Formula; Space group; System; Functional; Remark; Result
alpha-quartz SiO2; P3221; P on Si's site next to a vacancy of O, charge 0, spin 1/2, about C1 symmetry, nucleus: P with 3 O at 1.60 to 1.64 Å, part of the defect, 2.62 Å from the atom with the most spin; r²SCAN on HSE06 geometries; the isotropic part lacks core polarization; "isotropic ³¹P hyperfine coupling constant 1680 MHz; b(³¹P) (A∥ = a + 2b) 85.0 MHz"
O(2×2)/Ru(0001) surface with hcp-site O at 1/4 ML coverage; -; "surface Ru atom (bonded to O and 9 Ru, and to O of the adsorbate; 1.1 Å below the adsorbate-free surface's top heavy atom; one of 4 alike) beside reacted O3 (split into O (on Ru) and O2 (on Ru)), coverage 0.99 per nm²"; r²SCAN ΔSCF on r²SCAN+rVV10 geometries; other products may be lower; "Ru 3d5/2 core-level binding energy (CLBE, Fermi-level reference, aligned to one measured peak) 280.30 eV; Ru 3d5/2 BE shift from the substrate signal 0.30 eV; Ru 3d5/2 initial-state shift vs. the substrate line 0.34 eV; relaxation contribution to the Ru 3d5/2 chemical shift with respect to the substrate peak -0.04 eV"
baddeleyite-type HfO2; -; phosphorus dopant on an oxygen site, charge -1, on the O site with 3 Hf at 2.04 to 2.14 Å, atom: O with 3 Hf at 2.07 to 2.16 Å and 1 O at 2.67 Å, 2.7 Å from the defect; PBEsol ΔSCF on r²SCAN geometries; such values missed their lab check; "O 1s XPS chemical shift vs. the equivalent site in the defect-free crystal -0.60 eV; O 1s core-level shift with respect to the site-averaged pristine bulk value -0.84 eV"
cubic GaP; -; interstitial silicon atom, charge +2, no free-carrier scattering; PBEsol (partly with r²SCAN force constants) + T-matrix and Boltzmann transport; "the same calculation in r2SCAN missed its lab check on dopants that give free carriers; the defect's scattering is probably a little low; from a small supercell, whose images affect the defect strongly"; "lattice thermal conductivity at 300 K for a defect concentration of 1 × 10¹⁷ cm⁻³ 96.8 W/m-K; phononic thermal conductivity at 300 K with 1 × 10¹⁸ defects per cubic centimeter 95.2 W/m-K; phonon contribution to the thermal conductivity at 300 K with 1 × 10¹⁹ defects per cm³ 83.5 W/m-K; 300 K lattice thermal conductivity at a defect density of 1E20 cm-3 49.1 W/m-K; phononic thermal conductivity at 300 K with 1 × 10²¹ defects per cubic centimetre 22.3 W/m-K"
gaseous CuCl2⁺; -; singlet, rearranged, cation of: copper dichloride; ωB97X-D3(BJ); -; "Hirshfeld charge q(Cu) 0.66 e; Hirshfeld partial charge on each chlorine atom 0.17 e"
gas-phase reaction Al(N(CH3)2)2(dmap) → Al(CH3N(CH3)CH2CH(CH2)O)(N(CH3)2) + HN(CH3)2; -; dmap: 1-dimethylamino-2-propoxide; PBE0-D3(BJ); not checked against measurements; "reaction enthalpy at 298 K 201.7 kJ mol⁻¹; ΔS_rxn (298 K, 1 bar) 173 J/(mol K)"
wurtzite AlN co-doped with Ca (12.5% of cation sites) and Sn (12.5% of cation sites); -; stress-free, one quasi-random Al36Ca6Sn6N48 cell, single domain; r2SCAN meta-GGA; not checked against measurements; "piezoelectric tensor component e33 1.46 C/m²; piezoelectric tensor component e31 -0.59 C/m²; piezoelectric tensor component e15 -0.34 C/m²; effective thin-film piezoelectric coefficient e31,f -1.12 C/m²"
V8N; #136; r2SCAN structure; HSE06 + Boltzmann transport with a constant mean free path; "the same calculation in r2SCAN missed its lab check; so anisotropic that a polycrystal's value can lie far from the mean"; "apparent charge-carrier density from the modulus of the mean Hall constant at 295 K 3.65 ×10²² cm⁻³; Hall mobility μ_H at 295 K per nanometer of mean free path 1.72 cm²/(V s)"
gas-phase reaction BH2 → BH + H; -; -; PBE0-D3(BJ); not checked against measurements; "bond dissociation energy at 298 K (as an enthalpy) 363.5 kJ mol⁻¹; ΔS_rxn at 298 K and 1 bar 92 J/(mol K)"
adsorbed SiH4 on bare Ir(111); -; coverage 0.98 per nm², reacted: split into SiH (on Ir) and 3 × H (on Ir), 3 Si-H bonds opened; r²SCAN+rVV10 in VASP; this method missed its lab check; reactive chemisorption energy, gas-phase reference (negative = exothermic) -3.63 eV
P in place of Ni at the NiAl(110) / TaN(0001) (WC-type, Ta-terminated) coincidence interface; -; one solute atom per 1.51 nm², matched at 13:20 surface cells, rotated by 16.1°, TaN strained by 1.5% and -0.6%; r2SCAN meta-GGA; "not checked against measurements; an idealized interface, with no sites tried inside the TaN; the host has moments that may be an artifact; the conductor would break within itself first"; surface segregation energy from a substitutional site in bulk NiAl to the TaN fracture surface (negative if favorable) -3.83 eV
an extra O atom in amorphous Ta75Si25; -; in one cell, at the highest saddle of the easiest endless path, with nearby atoms Ta 1.99, Ta 2.03, Ta 2.04, Ta 2.07 Å away, without zero-point energy; r2SCAN meta-GGA; "not checked against measurements; for H in metallic glasses such barriers are mostly above the measured ones; a learned potential made the glass"; "permeation activation energy (per atom, referenced to gas-phase triplet O2) -1.83 eV; E_a for diffusion 2.17 eV"
amorphous SiO2 on an amorphous InGaZnO4 substrate; -; "O atom (bonded to 1 H at 0.97 Å, 2 Zn at 2.05 to 2.15 Å and 1 In at 2.30 Å; bonded to the added H; 5.2 Å into the amorphous InGaZnO4 from the interface) at interstitial H (charge +1; 6.0 Å into the amorphous InGaZnO4 from the interface) in a stack"; PBEsol ΔSCF on HSE06 geometries; "atoms' shifts narrowly missed their lab check; one small model of the interface"; "O 1s core-level shift relative to the same atom in the defect-free structure 1.94 eV; O 1s core-level shift in the initial-state approximation, with respect to the same atom in the absence of the defect 1.15 eV; core-hole screening contribution to the O 1s shift with respect to the same atom in the absence of the defect 0.79 eV"
amorphous phase of In-Ga-Zn-O with 1:1:2 cation stoichiometry; -; "O atom (bonded to 2 In and 2 Zn; 3.80 Å from the defect) at interstitial H (charge -1; as H on metal; nearest metals In at 1.8 Å, In at 1.9 Å, Zn at 2.2 Å, Zn at 2.9 Å and Zn at 3.2 Å)"; r2SCAN meta-GGA; "such values missed their lab check; a learned potential made the glass; usually not the lowest form at this charge; includes a lasting rearrangement of the glass"; "nuclear quadrupole coupling constant C_Q of ¹⁷O 2.64 MHz; quadrupolar asymmetry parameter η_Q 0.43"
TiN; Fm-3m; free-standing 1.21 nm diameter [110] nanowire, 36 atoms per repeat, as Ti18N18, 300 K, current along the wire; RPBE on rescaled r²SCAN geometries; "not checked against measurements; very sensitive to the Fermi level"; "ballistic conductance 3.37 G₀; G_ballistic/A 0.224 ×10¹⁵ S/m²; (G_bal/A)/(G_bal/A)_bulk 0.183; σ/σ_bulk (same constant τ) 0.0752; fraction of the ballistic conductance carried by the more conductive spin channel 50 %"
B2 RuGa; -; (001) top surface, current in that plane and perpendicular to [100], single crystal with fully diffuse surfaces; r²SCAN + a Boltzmann size-effect model; "not checked against measurements; its bulk resistivity comes from a calculation that missed its lab check"; "electrical resistivity at T = 295 K for a square cross-section interconnect line with 5 nm width 19.6 μΩ·cm; electrical resistivity at T = 295 K for a square cross-section interconnect line with 10 nm width 14.8 μΩ·cm; electrical resistivity at T = 295 K for a square cross-section interconnect line with 20 nm width 12.4 μΩ·cm"